Crystal	Symmetry	Functional	Bulk modulus [GPa]
LaIrGa2	P21/m	r2SCAN meta-GGA	87